Computed values

According to r2SCAN meta-GGA, the interstitial-substitutional C-F pair, with F replacing Ru and displaced from the ideal lattice site, in ruthenium (Ru) in P6_3/mmc (pair at 2.36 Å in a cell of 96 lattice sites, no bridging host atoms, 5 Ru in the first shell of C, 3 in that of F) has a relaxation volume difference ΔΩ_rel (pair minus sum of isolated defects) of -1.6 Å3, a largest displacement among the host lattice atoms of 0.10 angstrom, a partial charge on carbon from Bader analysis of -0.70 e, a closest C-Ru contact of 1.97 angstrom, a partial charge on fluorine from Bader analysis of -0.67 e and a closest F-Ru contact of 2.07 angstrom. At the r2SCAN meta-GGA level, the Ta_Cu–P_Cu defect pair in copper (Cu) in Fm-3m (108-site supercell, pair separation 4.46 Å, lattice-site separation 4.37 Å, 2 common host neighbors) shows a relaxation volume difference ΔΩ_rel (pair minus sum of isolated defects) of 0.1 Å3, a largest displacement among the host lattice atoms of 0.07 angstrom, a partial charge on tantalum from Bader analysis of 1.16 e, a closest Ta-Cu contact of 2.58 angstrom, an offset Δr(Ta) from the lattice site of 0.02 angstrom and a partial charge on phosphorus from Bader analysis of -0.56 e.